[DFT-HSE06] orthorhombic K₂SnAs₂ (space group Ibam, No. 72), +0.8% [010] uniaxial strain: distance from potassium to the furthest atom in its first coordination sphere = 4.162 Å, mean strain normal to the load axis = -0.263 %
[vdW-DF2] GeSe3 (space group P21/m): volume = 30.3 A^3/atom
[PET-MAD-S 1.6 (machine-learned potential)] A15 triniobium aluminide (space group Pm3̄n, No. 223), -1% [001] uniaxial strain: strain energy = 0.628 meV/atom, tension-positive uniaxial stress = -1.173 GPa
[DFT-HSE06] cubic Co₂AlSi (space group Fm3̄m, No. 225), FM spin arrangement: volume = 10.8 A^3/atom
[DFT-PBEsol] cubic Ta₃TiMn₈In₄ (space group Pm3̄m, No. 221): volume = 14.3 A^3/atom
[DFT-HSE06] orthorhombic Pb₃SnS₃Te (space group Amm2, No. 38): computed direct band gap = 0.355 eV
[PBEsol+SOC] LaRuMnSi2 (space group I-4m2): density of states N(E) averaged over approximately EF ± 0.2 eV = 0.499 states/eV per atom, maximum atom-resolved spin moment = 2.515 μ_B, maximum magnitude of the site-projected orbital moment = 0.028 μ_B
[DFT (LDA)] hexagonal V₄AuAlGe₂ (space group P6̄m2, No. 187): volume = 13.9 A^3/atom
[DFT-r2SCAN] orthorhombic K₄Cu₂AsSb (space group Amm2, No. 38), -2% [100] uniaxial strain: me* = 0.39 m_e
[AM05] MgAg2MoSe4 (space group I-4) (remark: not the ground state): net magnetization = 0.23 μB/atom
[vdW-DF-cx] Cu4Rh (space group I4/m): computed Eg = 0.00 eV
[PET-OMat-S (machine-learned potential)] orthorhombic AgCu₄CoSn₂ (space group Pmm2, No. 25): lowest Γ-point phonon frequency excluding acoustic modes (imaginary reported as negative) = 50.28 cm⁻¹
[DFT-r2SCAN] tetragonal Pb₂Mg₂SSe₃ (space group P4mm, No. 99), -1.5% isotropic strain within the (110) plane: me* = 0.28 m_e
[MS1] monoclinic C₇H₄BrNO (space group P2₁, No. 4) (remark: doubtful: it includes the strain energy of another functional's geometry): formation energy per atom = -0.01 eV/atom
[AM05] tetragonal Tl₃SeO₄F (space group I4/mcm, No. 140): computed Eg = 3.11 eV
[DFT-r2SCAN] trigonal Ba₃SrZn₃H₁₄ (space group P31m, No. 157): me* = 0.88 m_e